When alpha-AlF3 (R-3c) (-1.5% biaxial strain in the (0001) plane) is calculated with PET-OMat-S (machine-learned potential), the strain energy is 0.994 meV atom⁻¹ and the mean in-plane stress σ∥ (positive = tensile) is -0.931 GPa.
When platinum (uniaxially strained by -2.4% along [110], zero transverse strain) is calculated with EAM (force field), the strain energy is 10.32 meV atom⁻¹ and the σ (uniaxial, tension positive) is -9.468 GPa.
We ran PBE+D3 on InGaN2 (R3m) (+1% uniaxial strain along [0001], other dimensions held) and found that its strain energy is 1.082 meV atom⁻¹ and its σ (uniaxial, tension positive) is 2.984 GPa.
When Al2PSb (P3m1) (-1.5% biaxial strain in the (0001) plane) is calculated with PBE+D3(BJ), the strain energy is 5.177 meV atom⁻¹ and the mean in-plane stress σ∥ (positive = tensile) is -2.308 GPa.
When BeS2SeZn2 (P3m1) (ε_biax = +3% in the (0001) plane, all other strains zero) is calculated with PBEsol+U, the strain energy is 15.68 meV atom⁻¹ and the mean in-plane stress σ∥ (positive = tensile) is 4.616 GPa.
When ordered AlP0.5As0.5 (P3m1) (+2.4% (11-20) biaxial strain) is calculated with PET-OMat-S+D3(BJ) (machine-learned potential), the strain energy is 12.35 meV atom⁻¹ and the mean in-plane stress σ∥ (positive = tensile) is 3.803 GPa.
We ran GFN1-xTB (tight binding) on α-tin (Fd-3m) (+4.5% (001) biaxial strain) and found that its strain energy is 23.78 meV atom⁻¹ and its mean in-plane stress σ∥ (positive = tensile) is 2.446 GPa.
We ran GFN1-xTB (tight binding) on zinc-blende SiGe (F-43m) (-1.5% biaxial strain in the (001) plane) and found that its strain energy is 3.887 meV atom⁻¹ and its mean in-plane stress σ∥ (positive = tensile) is -1.823 GPa.
When rutile tin dioxide (P4_2/mnm) (-1.6% (001) biaxial strain) is calculated with rigid-ion Morse (force field), the strain energy is 7.989 meV atom⁻¹ and the mean in-plane stress σ∥ (positive = tensile) is -6.850 GPa.
We ran Tersoff (force field) on zinc-blende GaAs (F-43m) (+2.4% uniaxial strain along [110]) and found that its strain energy is 3.753 meV atom⁻¹ and its σ (uniaxial, tension positive) is 2.164 GPa.
We ran r2SCAN on antifluorite rubidium selenide (ε_biax = +1.5% in the (001) plane, all other strains zero) and found that its strain energy is 2.031 meV atom⁻¹ and its mean in-plane stress σ∥ (positive = tensile) is 0.506 GPa.
When MgGeN2 (P3m1) (-0.8% biaxial strain in the (0001) plane) is calculated with WC, the strain energy is 1.823 meV atom⁻¹ and the mean in-plane stress σ∥ (positive = tensile) is -2.642 GPa.
We ran PBEsol on cesium hexachloroplumbate(IV) (Fm-3m) (+1.2% (001) biaxial strain) and found that its strain energy is 0.440 meV atom⁻¹ and its mean in-plane stress σ∥ (positive = tensile) is 0.183 GPa.
We ran PET-MAD-S 1.6 (machine-learned potential) on BeZnSeTe (R3m) (-3% biaxial strain in the (0001) plane, other dimensions held) and found that its strain energy is 19.28 meV atom⁻¹ and its mean in-plane stress σ∥ (positive = tensile) is -4.897 GPa.
We ran SevenNet-0 (machine-learned potential) on titanium nitride (-0.5% (110) biaxial strain) and found that its strain energy is 0.761 meV atom⁻¹ and its mean in-plane stress σ∥ (positive = tensile) is -2.543 GPa.
We ran LDA on cristobalite-type boron phosphate (+1% (001) biaxial strain) and found that its strain energy is 0.522 meV atom⁻¹ and its mean in-plane stress σ∥ (positive = tensile) is 0.815 GPa.
We ran PET-MAD-S 1.6 (machine-learned potential) on dibarium nitride (R-3m) (+4.5% [11-20]/[0001] shear strain) and found that its strain energy is 0.694 meV atom⁻¹ and its shearing stress is 0.139 GPa.
We ran SevenNet-l3i5 (machine-learned potential) on 211 MAX phase AlCTi2 (-1.5% (0001) biaxial strain) and found that its strain energy is 6.224 meV atom⁻¹ and its mean in-plane stress σ∥ (positive = tensile) is -4.894 GPa.
We ran PBEsol on cubic boron arsenide (F-43m) (uniaxial strain ε = +3.6% along [111]) and found that its strain energy is 17.08 meV atom⁻¹ and its σ (uniaxial, tension positive) is 10.93 GPa.
When rocksalt calcium sulfide (Fm-3m) (+0.75% (001) biaxial strain) is calculated with PET-OMAD-S+D3(BJ) (machine-learned potential), the strain energy is 1.175 meV atom⁻¹ and the mean in-plane stress σ∥ (positive = tensile) is 1.151 GPa.
We ran PBE on ordered Ga0.5Al0.5N (R3m) (uniaxially strained by +1% along [1-100], zero transverse strain) and found that its strain energy is 1.258 meV atom⁻¹ and its σ (uniaxial, tension positive) is 3.551 GPa.
We ran r2SCAN on indium (I4/mmm) (uniaxially strained by +2.4% along [100], zero transverse strain) (remark: doubtful) and found that its strain energy is 1.288 meV atom⁻¹.
When cubic BaF2 (Fm-3m) (+3% uniaxial strain along [110], other dimensions held) is calculated with PBEsol, the strain energy is 4.986 meV atom⁻¹ and the σ (uniaxial, tension positive) is 2.680 GPa.
When φ-AgIn2 (I4/mcm) (+1% biaxial strain in the (001) plane) is calculated with PBEsol (remark: doubtful), the strain energy is 1.831 meV atom⁻¹.